First-principles data

rhombohedral InGaAsP (R3m, no. 160) / r2SCAN+rVV10 / density: 5.02 g/cm^3 / energy relative to competing phases: 88 meV per atom / cohesive energy: 3.42 eV per atom
perovskite SrVO3 / r2SCAN+U / density: 5.45 g/cm^3 / energy relative to competing phases: 12 meV per atom / density of states at the Fermi level: 0.27 per eV per atom
orthorhombic PrSn2 (Cmmm, no. 65) / r²SCAN / density: 7.31 g/cm^3 / energy relative to competing phases: 0 meV per atom / density of states at the Fermi level: 0.40 per eV per atom
triclinic LiCdBO3 (P-1, no. 2) / r²SCAN / density: 4.50 g/cm^3 / energy relative to competing phases: -18 meV per atom / cohesive energy: 5.04 eV per atom; vs measured: density 4.5 g/cm³ (α, triclinic)
AlN (F-43m) / r²SCAN / density: 3.27 g/cm^3 / cohesive energy: 5.81 eV per atom; vs measured: AlN (2H, P63mc): density 3.26 g/cm³; AlN (P63mc): cohesive energy 5.76 eV per atom (heats of formation)
orthorhombic TiTaSi4 (Amm2, no. 38) / r²SCAN / density: 6.53 g/cm^3 / energy relative to competing phases: 104 meV per atom / cohesive energy: 5.62 eV per atom / density of states at the Fermi level: 0.42 per eV per atom
rhombohedral Mn2InMo3Se8 (R-3m, no. 166) / r²SCAN / density: 5.74 g/cm^3 / energy relative to competing phases: 157 meV per atom / cohesive energy: 3.89 eV per atom
orthorhombic SrRhBi2 (Cmcm, no. 63) / r²SCAN / density: 8.78 g/cm^3 / energy relative to competing phases: 40 meV per atom / cohesive energy: 3.50 eV per atom / density of states at the Fermi level: 0.39 per eV per atom
orthorhombic CaNb3O6 (Immm, no. 71) / r2SCAN+rVV10 / density: 5.70 g/cm^3 / energy relative to competing phases: 9 meV per atom / cohesive energy: 6.87 eV per atom
Sr3Ag2 (R-3) / r²SCAN / density: 4.44 g/cm^3 / energy relative to competing phases: -3 meV per atom / cohesive energy: 2.46 eV per atom / density of states at the Fermi level: 0.65 per eV per atom
monoclinic Ce5Ti2O12 (C2/m, no. 12) / r²SCAN / density: 6.03 g/cm^3 / energy relative to competing phases: -6 meV per atom / cohesive energy: 7.00 eV per atom / density of states at the Fermi level: 0.93 per eV per atom
tetragonal ThCu4Al8 (I4/mmm, no. 139) / r²SCAN / density: 5.81 g/cm^3 / energy relative to competing phases: 14 meV per atom / cohesive energy: 4.17 eV per atom / density of states at the Fermi level: 0.36 per eV per atom